SbInSe2Te (space group R3m) by r2SCAN meta-GGA (remark: doubtful: it includes the strain energy of another functional's geometry) -> E_form -0.3 eV atom⁻¹
Sr2ZrSnO6 (space group P4mm) by DFT (PBE) -> E_form -2.7 eV atom⁻¹
Mo7CrN8 (space group P3m1) by DFT (PBE) (remark: doubtful: it includes the strain energy of another functional's geometry) -> E_form -0.4 eV atom⁻¹
ordered PbS0.375Se0.625 (space group Pmm2) by DFT (PBEsol) -> E_form -0.5 eV atom⁻¹
Hf4CN3 (space group Cmmm) by PET-MAD-S 1.6 (machine-learned potential) -> E_form -1.8 eV atom⁻¹
Co2IrSi6 (space group P-3m1) by DFT (PBE) (remark: doubtful: it includes the strain energy of another functional's geometry) -> E_form -0.5 eV atom⁻¹
Nb2FeB2 (space group Pmc2_1) by DFT (PBE) -> E_form -0.6 eV atom⁻¹
MgIn3 (space group Pm-3m) by DFT-LDA -> E_form -0.1 eV atom⁻¹
InAuAlAs3 (space group Cm) by PBE+D3(BJ) -> E_form 0.0 eV atom⁻¹
MnCoS (space group P-43m) by SevenNet-l3i5 (machine-learned potential) -> E_form 0.0 eV atom⁻¹
LaBiAl2O6 (space group P4/mmm) by r²SCAN+D3(BJ)-ATM -> E_form -3.0 eV atom⁻¹
NbW2VSi5 (space group Cm) by rev-vdW-DF2 -> E_form -0.2 eV atom⁻¹